DFT results

CO2 adsorbed on hydroxylated hexagonal La2O3(0001), with 10.0 OH per nm², coverage 0.83 per nm², intact
functional: r2SCAN+rVV10
remark: one of several forms of this termination; the surface is metastable, as it has a lower form; a bond of the surface opens
shortest O-La bond length between adsorbate and surface: 2.67 angstrom
shortest C-O bond length between adsorbate and surface: 1.37 angstrom
length of the shortest O-H···O H-bond, measured from the surface H atom to the acceptor: 2.19 angstrom
largest change in d(C–O) from the free to the adsorbed molecule: 0.106 angstrom